Calculated properties

r²SCAN predicts that orthorhombic Ca8Zn6CdGa (space group #65) has a calculated density of 3.741 g cm⁻³, a mean nearest-neighbour distance of 3.169 Å and a ⟨dNN⟩ (Ga site, 8-fold coordination) of 3.162 Å. r²SCAN gives tetragonal Sn5Se4Te (space group #139) a calculated density of 6.077 g cm⁻³, a mean nearest-neighbour distance of 3.005 Å, a lattice parameter a of 4.315 Å, a c of 30.44 Å and a ⟨dNN⟩ (Sn site, 6-fold coordination) of 3.049 Å. GGA-PBEsol gives tetragonal BaSrZr2O6 (space group #123) a calculated density of 5.814 g cm⁻³ and a mean nearest-neighbour distance of 2.250 Å. GGA-PBEsol gives rhombohedral KBrF6 (space group #166) a calculated density of 2.933 g cm⁻³, a mean nearest-neighbour distance of 2.034 Å, a lattice parameter a of 5.483 Å, a c of 15.20 Å and a ⟨dNN⟩ (K site, 12-fold coordination) of 3.093 Å. r²SCAN gives trigonal BiV2F9 (space group #150) a calculated density of 4.785 g cm⁻³, a mean nearest-neighbour distance of 1.971 Å, a lattice parameter a of 5.117 Å, a c of 7.376 Å and a ⟨dNN⟩ (V site, 6-fold coordination) of 1.946 Å. r²SCAN gives rhombohedral Ga2Al2BP5 (space group #160) a calculated density of 3.194 g cm⁻³, a mean nearest-neighbour distance of 2.241 Å, a lattice parameter a of 3.745 Å, a c of 46.12 Å and a P-site bond distance averaged over the first neighbor shell of 2.295 Å. r²SCAN predicts that tetragonal Y4HfAu5 (space group #123) has a calculated density of 11.32 g cm⁻³, a mean nearest-neighbour distance of 3.032 Å, a lattice parameter a of 3.541 Å, a c of 17.77 Å and an Au-site bond distance averaged over the first neighbor shell of 3.248 Å. r²SCAN predicts that tetragonal HgHF (space group #129) has a calculated density of 9.968 g cm⁻³, a mean nearest-neighbour distance of 2.251 Å, a lattice parameter a of 3.839 Å, a c of 4.987 Å and a ⟨dNN⟩ (Hg site, 8-fold coordination) of 2.300 Å. r²SCAN gives monoclinic RuPd5 (space group #12) a calculated density of 11.94 g cm⁻³, a mean nearest-neighbour distance of 2.721 Å, a lattice parameter a of 4.760 Å, a cell parameter along the b axis of 8.250 Å, a c of 4.753 Å and a β (conventional cell) of 109.4 degrees. r²SCAN gives rhombohedral IrGa (space group #166) a calculated density of 15.15 g cm⁻³, a mean nearest-neighbour distance of 2.615 Å, a lattice parameter a of 2.859 Å, a c of 12.17 Å and a smallest separation between any iridium atom and another atom of 2.615 Å. HSE06 gives trigonal RaBi2O6 (space group #162) a calculated density of 7.587 g cm⁻³, a mean nearest-neighbour distance of 2.181 Å, a lattice parameter a of 5.603 Å, a c of 5.958 Å and a ⟨dNN⟩ (Bi site, 6-fold coordination) of 2.103 Å. r²SCAN gives monoclinic In8P3Sb5 (space group #8) (Cm ordering, 29% unlike pairs) a calculated density of 5.359 g cm⁻³, a mean nearest-neighbour distance of 2.693 Å, a lattice parameter a of 14.75 Å, a cell parameter along the b axis of 4.469 Å, a c of 15.48 Å and a β (conventional cell) of 100.2 degrees.